DFT results

formula; system; theory; remark; result
amorphous oxide with a metal composition of In:Ga:Zn = 2:1:1; O atom (bonded to 2 In and 1 Ga at 1.80 to 2.19 Å), quenched sample no. 7, free of defects; LAK on r²SCAN geometries; "such values missed their lab check; a learned potential made the glass"; C_Q (e²qQ/h) of ¹⁷O 5.30 MHz
conversion of the adsorbed amidinate complex Al(Me-amd)I2 to surface-bound Al(Me-amd)I and I species on NiAl(110) terminated by a mixed aluminum–nickel layer; Me-amd: N,N'-dimethylacetamidinate; optB88-vdW//rev-vdW-DF2; "the same calculation in rev-vdW-DF2 missed its lab check; an earlier saddle may be higher"; "forward activation barrier from the adsorbed reactant 0.12 eV; apparent activation barrier, referenced to the gas-phase reactant -1.71 eV"
one Ir atom on suspended single-layer 1T-HfS₂ with a closest-spaced pair of V_S, one per face; -; HSE06+rVV10 on r²SCAN+rVV10 geometries; "not checked against measurements; leaving the opening costs more"; penetration barrier through the sheet from the landing site 2.39 eV
gas-phase reaction Al(OiPr)3 + HF → AlF(OiPr)2 + iPrOH; -; PBE0-D3(BJ); not checked against measurements; "reaction enthalpy at 298 K -41.7 kJ/mol; entropy of reaction, ΔS_rxn (T = 298 K, P = 1 bar) 54 J/(mol K)"